Simulation summary

compound, space group, system, method, remark, result
CaYPd₆, P6̄m2, "neutral Ca self-interstitial, simulation box of 24 atoms", r²SCAN, -, mean density of states in a window of roughly ±0.4 eV centred on E_F 0.362 states/eV per atom
KHfBr₃, P6₃/mmc, -, MS-B86bl, -, mean density of states in a window of roughly ±0.4 eV centred on E_F 0.365 states/eV per atom
ScMnRuSi₂, I4̄m2, -, r²SCAN, -, mean density of states in a window of roughly ±0.4 eV centred on E_F 0.363 states/eV per atom; spin polarization P close to the Fermi level 14.94 %; largest atomic spin magnetic moment 3.046 Bohr magnetons
TaW₄MoN₆, P3m1, "neutral vacant Ta site, simulation box of 48 atoms", r²SCAN, -, mean density of states in a window of roughly ±0.4 eV centred on E_F 0.568 states/eV per atom
Ca5Zn3, Fmmm, "Mg substituting for Zn (site 2 of 3), 1 in 12", r²SCAN, -, mean density of states in a window of roughly ±0.4 eV centred on E_F 0.812 states/eV per atom
YSc₂Zn, P4/mmm, "substitutional Ni on the Zn site, site fraction 1/8", LDA, -, mean density of states in a window of roughly ±0.4 eV centred on E_F 1.341 states/eV per atom
MgZrPtPd, F4̄3m, "neutral antisite Pt on the Zr sublattice, simulation box of 32 atoms", r²SCAN, -, mean density of states in a window of roughly ±0.4 eV centred on E_F 0.536 states/eV per atom
SrZn₂In, R3m, "neutral vacant Zn site (6-fold site), simulation box of 32 atoms", r²SCAN+D3(BJ)-ATM, -, mean density of states in a window of roughly ±0.4 eV centred on E_F 0.469 states/eV per atom
In₂CS, R3̄m, -, GGA-PBEsol, -, mean density of states in a window of roughly ±0.4 eV centred on E_F 0.287 states/eV per atom
Pt4Cu3Al, C2/m, "Au substituting for Pt, 1 in 16", AM05, -, mean density of states in a window of roughly ±0.4 eV centred on E_F 0.408 states/eV per atom
NbSnS₂Se₂, P3̄m1, -, SCAN+rVV10, -, mean density of states in a window of roughly ±0.4 eV centred on E_F 0.301 states/eV per atom
Ti₂Ir, I4/mmm, -, r²SCAN, -, mean density of states in a window of roughly ±0.4 eV centred on E_F 0.473 states/eV per atom
V₃TeSe, Cmcm, -, rev-vdW-DF2, doubtful: it relaxed to a cell whose proportions differ from the given one's by over 8%, mean density of states in a window of roughly ±0.4 eV centred on E_F 0.775 states/eV per atom; enthalpy of mixing ΔH_mix from the I4/mmm end members V₃Te₂ and V₃Se₂ 0.947 meV per atom
Zr₂V₃W, R3̄m, "neutral vacant Zr site, simulation box of 24 atoms", HSE, -, mean density of states in a window of roughly ±0.4 eV centred on E_F 1.004 states/eV per atom
NiAuSn₄, P4/mmm, "neutral antisite Sn on the Au sublattice, simulation box of 24 atoms", GGA-PBEsol, -, mean density of states in a window of roughly ±0.4 eV centred on E_F 0.475 states/eV per atom
SrNi₂Ga₂, Cmme, "substitutional Co on the Ni site (5-fold site), site fraction 1/12", r²SCAN+rVV10, -, mean density of states in a window of roughly ±0.4 eV centred on E_F 0.602 states/eV per atom